CaPd2Ge2 [I4/mmm], (100) surface, 8.7 Å film by optB88-vdW (remark: doubtful: it includes the strain energy of another functional's geometry) => surface energy 1.06 J/m²